Computed values

With RPBE//rev-vdW-DF2, we obtain for Si(CH3)3(OC(CF3)(CHC(CF3)(O)))(ads) on Ir(111) (remark: the same calculation in rev-vdW-DF2 missed its lab check) an adsorption energy ΔE_ads (exothermic negative) of 0.73 eV and a formation energy, gas references CH4, SiH4, H2O, HF and H2 of 12.83 eV.

Calculations on acetic acid adsorbed on a free sheet of graphene (coverage 0.77 per nm², intact) with r²SCAN+rVV10 yield an adsorbate binding energy Eb (more negative = stronger binding) of -0.33 eV.

With r²SCAN-D4//ωB97X-D3(BJ), we obtain for the gas-phase dissociative electron attachment e⁻ + SiCpMe → SiMe + Cp⁻ (remark: not checked against measurements) a 0 K thermochemical threshold energy of 1.23 eV.

Calculations on the reaction MoOF4(g) + 2 Al(CH3)3(g) → Mo(s) + 2 Al(CH3)F2(g) + CO(g) + 3 CH4(g) with r²SCAN+rVV10//rev-vdW-DF2 (remark: this method missed its lab check, putting depositions too far uphill) yield a ΔEel for the reaction of -4.09 eV, a Gibbs free energy of reaction at 200 °C and 1 bar partial pressure of each gas of -5.76 eV, a Gibbs free energy of reaction at 300 °C and 1 bar partial pressure of each gas of -6.10 eV and a Gibbs free energy of reaction at 400 °C and 1 bar partial pressure of each gas of -6.43 eV.

With DD-PBE0, we obtain for H_i defect in amorphous In-Zn oxide, cation ratio In:Zn = 1:5 (mean over samples) (remark: a learned potential made the glass; not checked against measurements) an energy below the CB edge at which the formation energies of the most stable +1 site and the most stable -1 site cross (hydride only for charge -1) of -0.60 eV.

Calculations on gaseous GeBrI2 (name: bromodiiodogermyl radical) with CCSD(T)//ωB97X-D3(BJ) (remark: not checked against measurements; probably a little low, as the bonds to iodine come out too short) yield a vertical electron affinity EA_v of 3.01 eV and a VDE (anion) of 4.13 eV.

With r2SCAN, we obtain for a La self-interstitial in LaSi2 [I4_1/amd, No. 141] a ΔV_rel, 216-site supercell of 49.6 Å^3, a distance from the point-defect atom to the closest silicon atom of 2.78 Å and a Bader net charge of the lanthanum atom forming the defect of 0.90 e.

With HSE06 on r²SCAN geometries, we obtain for an In atom (bonded to 5 O; to 6 O without the defect; 2.50 Å from the defect) at an O vacancy (charge 0; the missing O was bonded to 3 In and 1 Ga; nearest metals Ga at 1.8 Å, In at 1.8 Å, In at 2.2 Å, In at 2.5 Å and Ga at 3.3 Å) in amorphous In-Ga mixed oxide with a molar In-to-Ga ratio of 1:1 (remark: such values missed their lab check, which had only other elements; a learned potential made the glass) an indium-115 quadrupolar coupling C_Q of -57 MHz.

With r²SCAN+rVV10, we obtain for a C atom (in C2H6AlO3; bonded to 3 H and Al) of the adsorbed product of the step O-AlMe2* + O3 → O-AlMe(OOOMe)* (earlier: AlMe3 monomer binds at O-H and loses Me as CH4) on hydroxylated α-Al2O3(0001), with 15.3 bridging OH per nm² (coverage 0.73 per nm²) (remark: the product may have lower forms) a shortest C–H bond length of 1.09 Å, a C-H bond length (max) of 1.10 Å, an internuclear distance of the carbon-aluminum bond of 1.96 Å and a height above the topmost non-hydrogen atom of the adsorbate-free surface of 2.7 Å.

With r2SCAN, we obtain for an O vacancy with added 2 H near the interface of amorphous Al2O3 on bixbyite In2O3(001) (4.7 Å into the bixbyite In2O3 from interface 1) (remark: one site in one model; not checked against measurements) an E_bind(2 H) referenced to free atoms, positive for binding, q = +2 for both initial and final states of 5.21 eV and a binding energy (positive if bound) relative to 2 free H atoms (Fermi level at the CBM of bixbyite In2O3) of 5.21 eV.

Calculations on gaseous InMe2(NEt2)⁻ (doublet, anion of: (diethylamido)dimethylindium) with ωB97X-D3(BJ) yield an energy of zero-point vibrations of 5.637 eV.

Calculations on a P substitutional on In in c-In2O3 (C2-symmetric In site, charge +2, no free-carrier scattering, 1e20 defects/cm³) with PBEsol (partly with r²SCAN force constants) + T-matrix and Boltzmann transport (remark: the same calculation in r2SCAN missed its lab check on dopants that give free carriers) yield an average defect scattering rate of 0.5 THz phonons from mass contrast alone of 0.0089 ns⁻¹, an average defect scattering rate of 1 THz phonons from mass contrast alone of 0.13 ns⁻¹, an average defect scattering rate of 1.5 THz phonons from mass contrast alone of 0.63 ns⁻¹, an average defect scattering rate of 2 THz phonons from mass contrast alone of 1.9 ns⁻¹, an average defect scattering rate of 3 THz phonons from mass contrast alone of 8.8 ns⁻¹ and an average defect scattering rate of 4 THz phonons from mass contrast alone of 30 ns⁻¹.